Calculated properties

Compound & Space group & Case & Functional & Remark & Result \\
\hline
MoCrTe₄ & P6̄m2 & - & vdW-DF-cx & - & density of states within about 0.2 eV of the Fermi energy 0.378 states/eV per atom; spin polarisation near the Fermi level 77.99 %; maximum atom-resolved spin moment 2.380 Bohr magnetons \\
Cd₅Se₄Te & C2/m & pressure: 0.5 GPa & r2SCAN meta-GGA & - & density of states within about 0.2 eV of the Fermi energy 0.115 states/eV per atom \\
TaAl & P4/mmm & ε = +2% along [001], all other strain components zero & DFT (PBE) & doubtful & density of states within about 0.2 eV of the Fermi energy 0.349 states/eV per atom \\
Ge₂Au₂Te₅ & P3̄m1 & lattice parameters set to Ge₂V₂Te₅ values & r²SCAN+rVV10 & - & density of states within about 0.2 eV of the Fermi energy 0.423 states/eV per atom \\
NiCu₅Al₂ & R3̄m & (112̄0) biaxial strain, ε = -1% & DFT (PBEsol) & - & density of states within about 0.2 eV of the Fermi energy 0.310 states/eV per atom; strain energy 2.535 meV atom⁻¹; average in-plane normal stress (+ tensile, − compressive) -3.273 GPa \\
TiAl₃ (titanium trialuminide) & C2/m & - & DFT (PBEsol) & - & density of states within about 0.2 eV of the Fermi energy 0.541 states/eV per atom \\
Mn₂ZnTe₃ & P3̄m1 & ε = -1.5% along [0001], all other strain components zero & r2SCAN meta-GGA & - & density of states within about 0.2 eV of the Fermi energy 0.439 states/eV per atom; spin polarisation near the Fermi level 9.34 %; maximum atom-resolved spin moment 4.158 Bohr magnetons \\
PtTe & P6₃/mmc & - & DFT (PBEsol) & doubtful & density of states within about 0.2 eV of the Fermi energy 0.605 states/eV per atom; average Fermi velocity 5.835 10⁵ m/s \\